Computed values

r2SCAN+rVV10 run on substrate-free ZrO2 film with a thickness of 8 cation layers, cut parallel to the (110) plane of the polar Pca21 crystal, polar axis c, with 3 NH3 taken up on each face per 37 Å² cell (remark: not checked against measurements) finished: percentage change from bulk in the separation of cation layers 1 and 2 (labelled from the surface inwards, mean of upper and lower faces) = -6.1 %, percentage change from bulk in the separation of cation layers 2 and 3 (labelled from the surface inwards, mean of upper and lower faces) = 2.2 %, percentage change from bulk in the separation of cation layers 3 and 4 (labelled from the surface inwards, mean of upper and lower faces) = -1.6 %, percentage change from bulk in the separation of cation layers 4 and 5 (labelled from the surface inwards, mean of upper and lower faces) = 0.9 %